[rev-vdW-DF2] H2O on Mo(110) precovered with 0.5 ML O in threefold hollow sites, (2×1) cell, undissociated, 0.89 molecules/nm²: shortest O_ads–Mo_surf bond distance = 2.33 Å